Computed values

At the r²SCAN level, Ba4TlSbO8 (space group Cmmm) shows a hole mass (along c) of 1.2 m_e, a hole mass (along a) of 1.3 m_e and a hole mass (along b) of 7.4 m_e.